Simulation summary

one Sb adatom on unsupported graphene with a divacancy whose 4 edge carbons are replaced in alternation by N and O was studied in HSE06+rVV10 on r²SCAN+rVV10 geometries (remark: the same calculation in r2SCAN+rVV10 missed its lab check), where its depth of the deepest binding site below the free-atom energy (positive if bound) equals 0.98 eV, its energy at the penetration transition state, referenced to the free atom equals 1.49 eV, its lowest-energy-site energy with respect to an adatom on the pristine monolayer equals -0.79 eV and its energy difference between the penetration transition state and an adatom on the pristine sheet, positive if the transition state is higher equals 1.68 eV.
clean MgO(100) with adsorbed CF2 (coverage 0.71 per nm², reacted: split into CO (with O from the surface, on Mg) and 2 × F (on Mg), 2 C-F bonds opened) was studied in RPBE-D3//r²SCAN+rVV10 (remark: not checked against measurements; other products may be lower), where its reactive adsorption energy relative to the gas-phase molecule (negative = exothermic) equals -3.67 eV.